Q: What does Boltzmann equation in PET-MAD, on a structure that the potential relaxed and DFT didn't give for CuScS2 in P3m1 (temperature: 300)?
A: The proportion of lattice thermal conductivity due to interband phonon tunnelling at 300 K (Boltzmann transport, machine-learned interatomic potential) is 3.24 %, the Γ_4ph/Γ_total of heat-carrying modes (300 K, BTE, ML potential) is 11.1 %, the phonon mean free path at which the normalized cumulative κ_L reaches 0.5 (BTE with an MLFF, T = 300 K) is 46.4 nm, the κ_lat (a axis, 300 K, MLIP-BTE) is 4.77 W/(m·K), the lattice thermal conductivity κ_b at 300 K from BTE calculations with an ML potential is 4.77 W/(m·K) and the κ_ph ∥ c (300 K, BTE, ML potential) is 3.69 W/(m·K).

Task: estimate the Boltzmann equation in PET-MAD, on a structure that the potential relaxed and DFT didn't result for Ag2CdSnTe4 in I-4 (temperature: 300).
Answer: proportion of lattice thermal conductivity due to interband phonon tunnelling at 300 K (Boltzmann transport, machine-learned interatomic potential) 7.41 %, Γ_4ph/Γ_total of heat-carrying modes (300 K, BTE, ML potential) 29.3 %, phonon mean free path at which the normalized cumulative κ_L reaches 0.5 (BTE with an MLFF, T = 300 K) 59.5 nm, κ_lat (a axis, 300 K, MLIP-BTE) 1.20 W/(m·K), lattice thermal conductivity κ_b at 300 K from BTE calculations with an ML potential 1.20 W/(m·K) and κ_ph ∥ c (300 K, BTE, ML potential) 1.21 W/(m·K)